First-principles data

Task: estimate the rev-vdW-DF2 result for the band of the bend of OH bonded to B (mixed with the symmetric B-O stretch of OH bonded to B; the 3rd highest in wavenumber of 3 such; one mode per cell) at the reacting site before the step B-O-H* + Hf(NMe2)4 → B-O-Hf(NMe2)3* + HNMe2 (earlier: BCl3 binds at O-H and loses Cl as HCl, then H2O replaces the grafted group's Cl with OH, releasing HCl (twice)) on SiO2(101) (α-cristobalite, 4.9 single silanols/nm²) (in-plane cell area of 1.6 nm²) (remark: not checked against measurements).
Answer: absolute IR intensity A per cell (E-field perpendicular to the surface) 25 km/mol